Formula, Space group, Case, Theory, Cell volume per atom [Å^3/atom]
monoclinic ZrZnGa, C2/m, -, SevenNet-0 (machine-learned potential), 18
CsAuF6, R-3m, -1% biaxial strain in the (0001) plane, PBEsol+D3(BJ), 17
tetragonal Ta2NbMo3, P4/mmm, -, r2SCAN-L, 17
rhombohedral CsClF6, R-3, -0.8% isotropic strain within the (0001) plane, r2SCAN+D3(BJ)-ATM, 17
In4Al3As2Bi5, R3m, -, HSE06 hybrid DFT, 33
monoclinic Hf4TeSe3, C2, -, r2SCAN meta-GGA, 20
triclinic Ga3NPBi, P1, -, r2SCAN meta-GGA, 20
tetragonal iron(III) tantalate, I-4m2, -, r2SCAN+rVV10, 12
In4NAs3, R3m, -1.6% biaxial strain in the (0001) plane, optB88-vdW, 26
trigonal BaLaAu2Sn2, P-3m1, -, MACE-MPA-0 (machine-learned potential), 29
rhombohedral PdCuO2, R-3m, -, TM, 11
orthorhombic La2PdGe, Amm2, -, r2SCAN meta-GGA, 27
trigonal PbSi7, P3m1, -, GFN1-xTB (tight binding), 24
orthorhombic Au3Ag, Pmm2, -, DFT (PBEsol), 17
tetragonal RbNa2CuO2, I4/mmm, -, PET-MAD-S 1.6+D3(BJ) (machine-learned potential), 16
orthorhombic RuNi, Pmmn, -, HSE06 hybrid DFT, 12